Calculated properties

formula  case  theory  remark  result
reaction Zr(CH3)Cp2Cl* → ZrCp2Cl* + CH3* on Al-terminated D023-ZrAl3(110)  -  optB88-vdW//rev-vdW-DF2  this method puts whole depositions too far uphill  energy of reaction with all species adsorbed separately -0.62 eV
the reaction Mo(NH)Br4* → Mo(HBr)NBr3* on Mo/N-terminated β-Mo2N(001)  -  optB88-vdW//rev-vdW-DF2  this method puts whole depositions too far uphill  energy of reaction with all species adsorbed separately 1.35 eV
silicon-rich amorphous SiN:H containing 13 at.% hydrogen (modeled as Si52N56H16)  reaction Si-N + HCl → Si-Cl + H-N of one molecule with one Si-N bond, at one 1.71 Å bond picked as typical, with the attacked Si bonded to 4 N, and the leaving N to 3 Si at angles of 105° and 117° to the bond  rev-vdW-DF2 on r2SCAN+rVV10 geometries  the same calculation in r2SCAN+rVV10 missed its lab check on reaction energies; the glass is a bond-switching model; the attacked bond doesn't fully break  energy change on reaction, starting from the free gas and the gas-free glass (negative when favoured) 0.95 eV
reaction Hf(HN(CH3)2)(N(CH3)2)Cp(NH)* → Hf(N(CH3)2)Cp(NH)* + HN(CH3)2* on Hf/N-terminated HfN(100)  -  r2SCAN+rVV10//rev-vdW-DF2  this method puts whole depositions too far uphill  energy of reaction with all species adsorbed separately -1.07 eV
HCOOH* → CHOH* + O* on Ru(0001) precovered with 2.9 CH2CHCH2/nm²  1.02 nm² cell  r2SCAN+rVV10//rev-vdW-DF2  not checked against measurements; an adsorbed state may be short-lived  energy of reaction with all species adsorbed separately -0.47 eV
the reaction CH3OH* → CH3O* + H* on Ir(211) precovered with 1.6 (Cp) per nm²  1.82 nm² cell  r2SCAN+rVV10//rev-vdW-DF2  not checked against measurements  energy of reaction with all species adsorbed separately -0.85 eV
(0001)-oriented β-Si3N4 covered by NH2 and NH species at respective areal densities of 6.0 and 6.0 per nm²  etch step (*N)2(*NH)SiF + HF(g) + H2O(g) → (*N)2SiF2···*NH2 + H2O(g) (HF adding across the Si-N back bond (to *NH), with H2O as the proton's relay; biaxially strained by -4%), 1.38 nm² cell  r2SCAN+rVV10  not checked against measurements; other bonds change too  ΔE (separated reactants → separated products) 0.22 eV; energy of the adsorbed products relative to the separated reactants -0.24 eV; energy required to desorb the volatile reaction product 0.46 eV
hydroxylated β-Ga2O3(010), with 5.8 terminal OH and 5.8 bridging OH per nm²  reaction O-H* + Hf(NMe2)4 → O-Hf(NMe2)3* + HNMe2 (first ligand exchange), 1.37 nm² cell  r2SCAN+rVV10  not checked against measurements; a surface atom is also pulled from its site; other bonds change too  ΔE_rxn from the separated reactants to the separated products -1.67 eV; E_des (product) 0.96 eV
α-cristobalite SiO2(101) with 4.9 single silanols per nm²  reaction O-H* + O-AlMe(OiPr)* → (O)2Al(OiPr)* + CH4 (later ligand exchange; following O-H* + AlMe2(OiPr) → O-AlMe(OiPr)* + CH4; the grafted Al is bonded to one O and one OH of the surface), 1.63 nm² cell  HSE06-D3(BJ)//r2SCAN+rVV10 with a ωB97M-V cluster correction  not checked against measurements  reaction energy to the separated products -0.55 eV; reaction energy to the adsorbed products, before desorption -0.71 eV; energy cost of releasing the product molecule from the surface into the gas phase 0.17 eV
hydrogenated amorphous silicon-carbon alloy (a-SiC:H) with 42 at.% H (model composition Si40C44H60)  reaction Si-Si + CH3OH → Si-OCH3 + H-Si of one molecule with one Si-Si bond, lowest found in a search over such bonds  r2SCAN+rVV10  this method missed its lab check on reaction energies; the glass is a bond-switching model  energy change on reaction, starting from the free gas and the gas-free glass (negative when favoured) -0.40 eV
AlCl3* → AlCl2* + Cl* on the Al-terminated Ni2Al3(10-11) surface  -  rev-vdW-DF2  this method puts whole depositions too far uphill  energy of reaction with all species adsorbed separately 0.09 eV
TiCl* → Ti* + Cl* elementary step on the (110) facet of Al3Ti (Al termination, 5.7 Al(CH3)/nm² precoverage)  1.4 nm² cell  optB88-vdW//rev-vdW-DF2  this method puts whole depositions too far uphill; the layer rearranges into a lower form than its reference; an adsorbed state may be short-lived; the layer has a lower arrangement that the search missed; the search may have missed a lower arrangement of the layer  energy of reaction with all species adsorbed separately 0.41 eV
ZrO2(-111) (monoclinic, fluorinated surface, 18.0 F/nm²)  ligand transfer F* + TiCl4 → Cl* + TiFCl3, which hands Cl to a top Zr atom (originally bonded to 5 F and 3 O; already with 1 Cl in place of as many F), 1.33 nm² cell  rev-vdW-DF2//r2SCAN+rVV10  not checked against measurements; the ligand ends on another atom; the starting surface has a lower form; the surface is metastable, as it has a lower form  reaction energy from the most stable bound state found to the separated products 0.83 eV
dissociation step *SiH2CH3 → *CH3 + *SiH2 on the (111) facet of Pt  -  r2SCAN+rVV10//rev-vdW-DF2  not checked against measurements  energy of reaction with all species adsorbed separately -0.65 eV
the reaction CH3C(CH3)NCHCHN* → CH3C(CH2)NCHCHN* + H* on Al-terminated NiAl(100)  -  rev-vdW-DF2  not checked against measurements  energy of reaction with all species adsorbed separately -0.45 eV
bond scission in Ta(CO)2* to give Ta(CO)* and CO* on the N-terminated ε-TaN(10-11) slab  -  r2SCAN+rVV10//rev-vdW-DF2  this method puts whole depositions too far uphill  energy of reaction with all species adsorbed separately 0.85 eV
HCOOH* → COOH* + H* on Mo(110) precovered with 1.8 CH2CHCHCH2/nm²  1.12 nm² cell  RPBE//rev-vdW-DF2  not checked against measurements; the layer has a lower arrangement that the search missed  energy of reaction with all species adsorbed separately -0.67 eV
the reaction CHCCCHCHO* → CHCCCHCO* + H* on Rh(100)  -  rev-vdW-DF2  not checked against measurements  energy of reaction with all species adsorbed separately -0.41 eV
reaction Co(tmeda)* → Co* + tmeda* on Co/Si-terminated CoSi2(110)  tmeda: tetramethylethylenediamine  r2SCAN+rVV10//rev-vdW-DF2  this method puts whole depositions too far uphill  energy of reaction with all species adsorbed separately -0.50 eV
the reaction CH3* → CH2* + H* on Si-terminated Mo5Si3(110)  -  RPBE//rev-vdW-DF2  not checked against measurements  energy of reaction with all species adsorbed separately -0.09 eV
H loss from adsorbed NH3 to give NH2* and H* on the Al/Co termination of CoAl(110) after preadsorption of 3.3 I atoms nm⁻²  0.91 nm² cell  RPBE//rev-vdW-DF2  not checked against measurements  energy of reaction with all species adsorbed separately -0.33 eV
HfO2(-111) (monoclinic, fluorinated surface, 18.3 F/nm²)  ligand transfer F* + TiCl4 → Cl* + TiFCl3, which hands Cl to a top Hf atom (originally bonded to 5 F and 3 O; already with 2 Cl in place of as many F; already 2.8 Å from its original site), 1.31 nm² cell  r2SCAN+rVV10  not checked against measurements; the starting surface has a lower form; the surface is metastable, as it has a lower form  ΔE_rxn (separated reactants → separated products) 0.24 eV; reaction energy before product desorption, relative to the separated reactants 0.39 eV; reaction energy ΔE = E(separated products) − E(separated reactants), lowest-energy surface structure found -0.03 eV
reaction Si3H8* → SiH3SiH2* + SiH3* on Co/Si-terminated CoSi(100) precovered with 3.4 CO per nm²  1.17 nm² cell  r2SCAN+rVV10//rev-vdW-DF2  not checked against measurements; it may split as it lands; the slab's lower magnetic state isn't used  energy of reaction with all species adsorbed separately -1.81 eV
surface reaction SiCl4(a) → SiCl3(a) + Cl(a) on the Si termination of tetragonal WSi2(112) in the presence of 4.8 preadsorbed Cl atoms per nm²  1.24 nm² cell  r2SCAN+rVV10//rev-vdW-DF2  not checked against measurements; the surface itself rearranges; the layer rearranges into a higher form than its reference, and a lower one may exist  energy of reaction with all species adsorbed separately -0.18 eV